At the r2SCAN level, a freestanding 0.67-nm-thick (010)-oriented thin film of nickel monosilicide in Pnma (4 atomic layers, with 3.5 F atoms/nm² adsorbed in an ordered layer on the top face) shows a DOS(EF) normalised by the number of atoms in the conductor of 0.360 states/(eV atom).